We ran DFT-r2SCAN on Na8GeP4 (Fd-3m, No. 227) and found that its electron occupation of the 4s subshell per germanium atom is 1.3, its occupied Ge 4s band center relative to the valence band maximum is -9.06 eV, its electron occupation of the 4p subshell per germanium atom is 2.6, its electron occupation of the 3p subshell per phosphorus atom is 4.5 and its occupied P 3p band center relative to the valence band maximum is -1.17 eV.
We ran r²SCAN+rVV10 on C11H12Cl2N2OS (P-1, No. 2) and found that its electron occupation of the 2p subshell per nitrogen atom is 3.7, its occupied N 2p band center relative to the valence band maximum is -6.22 eV, its electron occupation of the 3p subshell per sulfur atom is 4.4, its occupied S 3p band center relative to the valence band maximum is -1.25 eV, its electron occupation of the 3p subshell per chlorine atom is 5.0 and its occupied Cl 3p band center relative to the valence band maximum is -3.44 eV.
We ran DFT-r2SCAN on Sc3Ru2Sn (P4/mmm, No. 123) and found that its electron occupation of the 5p subshell per tin atom is 3.0 and its DOS-weighted average of E − EF over occupied Sn 5p states is -3.11 eV.
When Sc2CoAgGa4 (Amm2) is calculated with DFT-r2SCAN, the electron occupation of the 4s subshell per gallium atom is 1.1, the DOS-weighted average of E − EF over occupied Ga 4s states is -6.81 eV, the electron occupation of the 4p subshell per gallium atom is 2.4 and the DOS-weighted average of E − EF over occupied Ga 4p states is -3.20 eV.